First-principles data

tetragonal PrMn2Si2B [P4/mmm, tetragonal]
functional: r²SCAN
remark: 4f moments left out
maximum magnetic moment on an individual atom: 2.63 μ_B
Js: 0.67 T
magnitude of the spin polarization at the Fermi level: 15 %
FM stabilisation energy against the most favourable competing order: 5 meV per magnetic atom

rhombohedral Mn2FeTaO6 [R3, rhombohedral], (01-15) facet
functional: r²SCAN+U
surface energy per unit area: 1.25 J/m2

Ca2Zn3Pb6 [Cmcm], (010) surface
functional: r²SCAN
vacuum work function: 4.00 eV

triclinic Fe9Ga7O24 [P1, triclinic]
functional: r²SCAN
ΔEf: -1.84 eV per atom

orthorhombic Ta6Mo5Mn [Immm, orthorhombic]
functional: r²SCAN
calculated band gap: 0.00 eV

triclinic Hg2Mo2O7 [P-1, triclinic]
functional: r²SCAN
ΔEf: -1.64 eV per atom

chalcopyrite magnesium silicon diphosphide
functional: the RPA on formation and cohesion (on r²SCAN's orbitals)
RPA cohesive energy: 3.67 eV per atom
formation energy in the random phase approximation: -0.55 eV per atom

monoclinic LaCF [C2/m, monoclinic]
functional: r²SCAN+rVV10
ρ: 5.74 g/cc
ΔE vs. competing phases: -17 meV/atom
cohesive energy: 6.52 eV per atom
DOS at EF: 0.27 per eV per atom